DFT results

r2SCAN+rVV10 run on (2×1)-reconstructed Ge(100) surface with one Ge–OH and one Ge–H per dimer, all Ge–OH on the same side of the row, Cl atom (in BCl2; bonded to B; one of 2 alike) of the adsorbed product of the step O-H* + BCl3 → O-BCl2* + HCl, at a coverage of 0.78/nm² (remark: the product may have lower forms) finished: internuclear distance of the chlorine-boron bond = 1.77 angstrom, z − z(top heavy atom of the adsorbate-free surface) = 2.1 angstrom
ωB97M-V/SMD//B3LYP-D4 with no outer waters run on aqueous [Al(CH4N2O)(H2O)5]³⁺, octahedral, singlet, ligand bound by 1 carbonyl O; ligand, in any protonation state: urea finished: HOMO energy level (E_HOMO) = -10.696 eV, E_LUMO (possibly a diffuse state) = 0.225 eV, continuum-model energy of solvation = -1811.5 kJ mol⁻¹, electric dipole moment μ (centre-of-mass origin) = 6.87 D